Calculated properties

| compound | symmetry | case | theory | result |
|---|---|---|---|---|
| ScBN2 | Cm | +2% biaxial strain in the (001) plane | PBE | CBM effective mass 0.91 m_0 |
| HfMoCSi | R3m | - | PET-MAD-S 1.6 (machine-learned potential) | bulk modulus 194 GPa |